First-principles data

compound	method	remark	energy of reaction with all species adsorbed separately [eV]
reaction MoCpN(CO)2* → MoCp(CO)2* + N* on Mo(110)	RPBE//rev-vdW-DF2	this method puts whole depositions too far uphill	0.21
elementary step CHCHCCH₂O* + O* → CCHCCH₂O* + OH* on Ru(10-11)	r2SCAN+rVV10//rev-vdW-DF2	not checked against measurements	0.37